| Crystal | Space group | Case | Functional | V/N [A^3/atom] |
|---|---|---|---|---|
| Zr3Li3Cu2 | P-62m | - | hybrid DFT (HSE06) | 18.7 |
| MgRh6Si4 | P-6m2 | - | hybrid DFT (HSE06) | 13.8 |
| In5AlP4Sb2 | P3m1 | - | SevenNet-l3i5 (machine-learned potential) | 28.5 |
| CaLa2Al2 | Cmmm | - | mBEEF | 32.9 |
| BaSr2SnO | P4/mmm | - | DFT-LDA | 27.3 |
| Sn4SSeTe2 | R3m | (11-20) biaxial strain, ε = +2.4% | PET-OMat-S (machine-learned potential) | 30.6 |
| Pt2AgGa | I4/mmm | - | DFT (PBEsol) | 15.1 |
| RuBiSe | P2_1/c | - | DFT (PBEsol) | 20.7 |
| InCdBiBr2Cl4 | C2 | - | hybrid DFT (HSE06) | 34.4 |
| Ga4NP2Sb | R3m | - | DFT (PBEsol) | 19.7 |
| Cd3Zn3SeTe5 | P3m1 | pressure: 0.5 GPa | PET-MAD-S 1.6 (machine-learned potential) | 30.4 |
| InGa7Se6S2 | P3m1 | uniaxial strain ∥ [11-20]: -2% | rVV10 | 25.1 |